Calculated properties

* LaTi2O5 in Pmmn, orthorhombic: r²SCAN+U enthalpy of formation -3.43 eV/atom
* CaHfTi2O7 in P-1, triclinic, F_O, site 2i at 0.04 0.88 0.42, in the growth that favours it most: r²SCAN with HSE06 band edges (remark: further charges may be stable) formation energy ΔEf with the Fermi level at the center of the bandgap -1.36 eV
* Mg0.514Hg0.486Te in F-43m, cubic, random alloy: r²SCAN+rVV10 enthalpy of formation -0.60 eV/atom
* C18H32MnN2O8P2 (010) surface in P-1, triclinic, top layer H, then H, CH (out of CH2O), 2 H (out of C2H3), H, C2H (out of C2H3), CO, HO (out of CH2O), H, P and 2 H: r²SCAN+rVV10 surface energy per unit area 0.22 J m⁻²